wurtzite GaN [P63mc], As on N's site next to interstitial H, charge 0, spin 1/2, about Cs symmetry, nucleus: N with 4 Ga at 1.90 to 1.96 Å, 1.96 Å from the atom with the most spin, mean of 2 alike by PBEsol on HSE06 geometries (remark: this charge is never the stable one) → ¹⁴N Fermi contact hyperfine constant 28.7 MHz, ¹⁴N anisotropic hyperfine constant b (A∥ = a + 2b) 2.70 MHz, spin density integrated over the atom's Voronoi cell 0.063 electrons
AlN, Y_Al–Hf_Al, charge 0, spin 1/2, about C1 symmetry, nucleus: N with 3 Al at 1.87 to 1.89 Å and 1 Hf at 2.10 Å, 2.1 Å from the atom with the most spin by r2SCAN on HSE06 geometries (remark: in a test radical the isotropic part was over 25% off the all-electron value) → ¹⁴N Fermi contact hyperfine constant 13.2 MHz, ¹⁴N anisotropic hyperfine constant b (A∥ = a + 2b) 1.74 MHz